{"formula": "Na9Ta2VTe12", "sg": "P3m1", "xc": "HSE", "remark": "doubtful: the cell and its end members may not have kept one structure", "energy of mixing from Na3VTe4 and Na3TaTe4 in the I-43m structure [meV/atom]": 0.711}